Computed values

Ca5La5Ge6 (space group Amm2) / DFT-r2SCAN / energy of formation: -0.81 eV/atom
Ga5(As4O13)(AsO4)3 (space group P3) / DFT-r2SCAN / computed band gap: 3.23 eV